Computed values

In experiments on SnO2 (P42/mnm), the electron mass is 0.3 m_e (density-of-states). We ran r2SCAN on tin(IV) oxide (SnO2) [Pccn, no. 56] and found that its me* is 0.22 mₑ.